First-principles data

Crystal & Space group & System & Method & Remark & Distance between the Nb-N neighbours that the load stretches most (at 51% tensile strain) [Å] & Distance between the Nb-N neighbours that the load stretches most (at 54% tensile strain) [Å] & Distance between the Nb-N neighbours that the load stretches most (at 57% tensile strain) [Å] & Distance between the Nb-N neighbours that the load stretches most (at 60% tensile strain) [Å] \\
\hline
NbN & Fm-3m & in uniaxial strain normal to (111), lateral lattice held & DFT-r2SCAN & in r2SCAN the structure is unstable, or nearly so, even before it's strained & 2.634 & 2.662 & 2.691 & 2.719 \\